DFT results

According to r2SCAN on r2SCAN+rVV10 geometries, a surface Zr atom (bonded to 6 O, and to F of the adsorbate; 1.6 Å below the adsorbate-free surface's top heavy atom; one of 2 alike) beside reacted ClF3 (split into ClF (on O and Zr) and 2 × F (on Zr)) on bare monoclinic ZrO2(-111) (coverage 0.75 per nm²) (remark: other products may be lower) has a ground-state QTAIM charge of Zr of 2.67 e, a final-state Bader charge of Zr, including the core-hole charge of 2.74 e and an initial-state Zr 3d5/2 CLS range over like atoms (max − min) of 0.16 eV.